{"compound": "a-GaZnO (Ga:Zn = 5:1)", "system": "Ga atom (bonded to 4 O at 1.81 to 1.88 Å), defect-free, melt-quenched sample 3", "method": "r2SCAN", "remark": "such values missed their lab check; a learned potential made the glass", "⁷¹Ga NMR quadrupolar coupling parameter C_Q [MHz]": 24.0, "asymmetry parameter η of the electric field gradient tensor": 0.62}
{"compound": "a-InGaO (In:Ga = 1:5)", "system": "Ga atom (bonded to 4 O; to 5 O without the defect; 3.83 Å from the defect) at interstitial H (charge -1; as a hydroxyl; nearest metals Ga at 2.3 Å, Ga at 2.5 Å, Ga at 2.6 Å, Ga at 2.7 Å and Ga at 2.7 Å)", "method": "LAK on r2SCAN geometries", "remark": "such values missed their lab check; a learned potential made the glass; metals trap two of the electrons, and in HSE06 such forms are almost never as stable as charge +1; includes a lasting rearrangement of the glass", "⁷¹Ga NMR quadrupolar coupling parameter C_Q [MHz]": -23.2}
{"compound": "a-InGaO (In:Ga = 1:2)", "system": "Ga atom (bonded to 5 O at 1.87 to 2.03 Å), defect-free, melt-quenched sample 7", "method": "r2SCAN", "remark": "such values missed their lab check; a learned potential made the glass", "⁷¹Ga NMR quadrupolar coupling parameter C_Q [MHz]": 11.5, "asymmetry parameter η of the electric field gradient tensor": 0.83}
{"compound": "amorphous Ga2O3", "system": "Ga atom (bonded to 4 O; 3.96 Å from the defect) at an O vacancy (charge +2; the missing O was bonded to 3 Ga; nearest metals Ga at 1.7 Å, Ga at 2.0 Å, Ga at 2.8 Å, Ga at 3.3 Å and Ga at 3.3 Å)", "method": "r2SCAN", "remark": "such values missed their lab check; a learned potential made the glass; includes a lasting rearrangement of the glass; the sign means little, as η is near 1", "⁷¹Ga NMR quadrupolar coupling parameter C_Q [MHz]": 16.4, "asymmetry parameter η of the electric field gradient tensor": 0.93}
{"compound": "a-GaZnO (Ga:Zn = 2:1)", "system": "Ga atom (bonded to 4 O; 3.33 Å from the defect) at interstitial H (charge -1; as a hydroxyl; nearest metals Ga at 2.4 Å, Zn at 2.5 Å, Zn at 3.1 Å, Ga at 3.1 Å and Zn at 3.2 Å)", "method": "HSE06 on r2SCAN geometries", "remark": "such values missed their lab check; a learned potential made the glass; it may ionize in a larger cell; metals trap two of the electrons", "⁷¹Ga NMR quadrupolar coupling parameter C_Q [MHz]": 29.9}